Simulation summary

According to r²SCAN+rVV10, vanadium-doped 2H-WS2 (P63/mmc) at a doping level of 5.7×10²⁰ atoms/cm³ (3.12% W-site substitution) (bulk layered crystal, periodic array of neutral dopants, at the undoped r2SCAN+rVV10 lattice, site symmetry -6m2) (remark: not checked against measurements) has a mean nearest-neighbour distance of vanadium of 2.358 Å, an off-site displacement of the vanadium atom of 0.00 Å and a mean bond distance between the atom to be replaced and its first neighbours in the perfect host crystal of 2.409 Å.